crystal & space group & functional & result & measured \\
\hline
SrSnTi₂Se₆ & P4/mmm & PBE & crystal density 5.123 g/cm3; average distance from each atom to its closest neighbor 2.708 angstrom; length of lattice vector a 5.010 angstrom; unit-cell edge length c 10.02 angstrom; Se-site bond length averaged over the 2 nearest neighbours 2.505 angstrom & - \\
Hf3Si2 & P4/mbm & r2SCAN & crystal density 10.98 g/cm3; average distance from each atom to its closest neighbor 2.619 angstrom; length of lattice vector a 6.996 angstrom; unit-cell edge length c 3.655 angstrom; mean first-shell distance ⟨R⟩ for the Hf site 2.766 angstrom & density = 10.92 g/cm³ (U3Si2 type), a = 7, c = 3.671 Å (U3Si2 type) \\
Hf3VAlSi3 & Pm & PBEsol & crystal density 8.915 g/cm3; average distance from each atom to its closest neighbor 2.534 angstrom; length of lattice vector a 5.200 angstrom; unit-cell edge length b 3.720 angstrom; unit-cell edge length c 6.721 angstrom; β (conventional cell) 91.47 ° & - \\
ZrSe₂ & P3̄m1 & PBE+D3(BJ) & crystal density 5.672 g/cm3; average distance from each atom to its closest neighbor 2.686 angstrom; length of lattice vector a 3.737 angstrom; unit-cell edge length c 6.033 angstrom; Zr-site bond length averaged over the 6 nearest neighbours 2.686 angstrom & density = 5.48 g/cm³ (hexagonal), a = 3.771, c = 6.148 Å (CdI2 type) \\